DFT results

1. amorphous Ge₄₄Si₂₃Se₃₃: r2SCAN+rVV10 (remark: a learned potential made the glass) harmonic heat capacity at 500 K 0.373 J g⁻¹ K⁻¹, harmonic heat capacity at 600 K 0.377 J g⁻¹ K⁻¹
2. amorphous 84HfO₂-16MgO (mol%): r2SCAN+rVV10 (remark: a learned potential made the glass) harmonic heat capacity at 100 K 0.121 J g⁻¹ K⁻¹, harmonic heat capacity at 150 K 0.181 J g⁻¹ K⁻¹, harmonic heat capacity at 200 K 0.230 J g⁻¹ K⁻¹, harmonic heat capacity at 250 K 0.266 J g⁻¹ K⁻¹, harmonic heat capacity at 300 K 0.292 J g⁻¹ K⁻¹, harmonic heat capacity at 400 K 0.326 J g⁻¹ K⁻¹